First-principles data

Al on Hf's site next to Ta on Hf's site in HfZrO4 [Pc] (polar orthorhombic phase, Hf and Zr in alternate (001) planes, charge -1, spin 1/2, about C1 symmetry, nucleus: O with 1 Ta at 2.11 Å, 2 Zr at 2.13 to 2.27 Å and 1 Hf at 2.27 Å, 2.11 Å from the atom with the most spin) was studied in r2SCAN on HSE06 geometries (remark: in a test radical the isotropic part was over 25% off the all-electron value), where its isotropic ¹⁷O HFCC equals -2.29 MHz and its ¹⁷O anisotropic HFCC A_aniso (A∥ = A_iso + 2A_aniso) equals -3.18 MHz.
A substitutional tin dopant complexed with an interstitial nitrogen atom in elemental silicon-I (net spin 0 μB at charge +1 and 1 μB at charge 0) was studied in HISS + one-dimensional multiphonon theory with HSE06 coupling (remark: from an extrapolated curve; other routes probably dominate; such values missed their lab check badly, and real capture can be far faster), where its direct multiphonon-emission cross section for conduction-band electron capture at 300 K, q = +1 equals 5.1e-20 cm².
One H2 molecule in As2Se3 with an amorphous structure (at one cell's lowest site, centred 3.09 Å from the nearest atom of the undisturbed glass, closest contact H to As 3.01 Å, at rest) was studied in r2SCAN+rVV10 (remark: a learned potential made the glass), where its QTAIM charge of the molecule equals -0.03 e, its intramolecular bond distance equals 0.750 Å, its largest atomic displacement u_max (glass atoms only) equals 0.33 Å and its ΔE_strain of the amorphous host equals 0.02 eV.
Within rev-vdW-DF2 on r2SCAN+rVV10 geometries, the reaction Si-OH + CH3OH → Si-OCH3 + H2O of one molecule with one Si-OH bond in amorphous SiO2 with one OH group per six Si atoms (Si36O75H6 model) (at one 1.61 Å bond picked as typical, with the attacked Si bonded to 4 O, and the leaving O to 1 H and 1 Si at an angle of 123° to the bond) (remark: barely checked against measurements; the glass is a bond-switching model; probably about 0.2 eV too low, to judge by coupled cluster on molecules) is found to have an E(TS) − E(free molecule) − E(empty glass) of 1.03 eV.